α-cristobalite SiO2(101) with 4.9 single Si-OH groups per nm², reaction O-H* + Cu(acac)2 → O-Cu(acac)* + Hacac (first ligand exchange), 1.63 nm² simulation cell; rev-vdW-DF2//r2SCAN+rVV10 (remark: r2SCAN+rVV10 missed its lab check on barriers); Ea from the adsorbed state: 0.48 eV; ETS − E(separated reactants): -0.80 eV; energy barrier of the reverse surface reaction, from adsorbed products: 0.09 eV; overall barrier height, largest energy difference between any state and a later, higher one, counting desorption: 1.41 eV